3C-CSi, point defect Ir_{C}, q = +1, without phonon-carrier scattering
functional: r2SCAN + T-matrix and Boltzmann transport
remark: this method missed its lab check on dopants that give free carriers; the defect's scattering is probably a little low
κph (T = 300 K, n_def = 1 × 10¹⁷ cm⁻³): 502 W/(m K)
phononic thermal conductivity at 300 K with 1 × 10¹⁸ defects per cubic centimeter: 480 W/(m K)
lattice thermal conductivity (LTC) with 1 × 10^19 defects/cm^3 at T = 300 K: 378 W/(m K)
κ_latt(300 K) at a defect concentration of 1×10²⁰ cm⁻³: 165 W/(m K)